Computed values

Formula	Theory	Nearest-neighbor Ru distance at the saddle point of the minimum-barrier hop [Å]	Height h at the TS of the most favorable hop, above the top atom of the clean surface [Å]	net atomic charge from Bader analysis at the saddle of the easiest hop [e]	Magnitude of the Hirshfeld atomic spin population N↑ − N↓ of the adatom at the easiest hop's saddle point [μB]
single Co adatom on Ru(0001) with both in-plane lattice constants reduced by 1.5%	r²SCAN+rVV10	2.38	1.94	0.25	2.20